First-principles data

formula	system	theory	remark	work function of the uncoated surface [eV]
Al(111) (clean surface)	ordered monolayer of the phosphonic acid C6H2F5O3P (R-PO(OH)2 → RPO3H* + ½ H2, R = pentafluorophenyl), Γ = 2.9 molecules nm⁻², 1/cell	rev-vdW-DF2	not checked against measurements	4.22
Rh(111) (clean surface)	ordered monolayer of the phosphonic acid C7H9O3P (R-PO(OH)2 → RPO3H* + ½ H2, R = benzyl), Γ = 4.6 molecules nm⁻², 2/cell	optB88-vdW on rev-vdW-DF2 geometries	not checked against measurements; noisy by about 0.05 eV	5.46
Ir(111) (clean surface)	ordered monolayer of the amine C10H6F17N (R-NH2 → RNH2*, R = 1H,1H,2H,2H-perfluorodecyl), Γ = 2.62 molecules nm⁻², 1/cell	r2SCAN+rVV10 on rev-vdW-DF2 geometries	not checked against measurements	5.65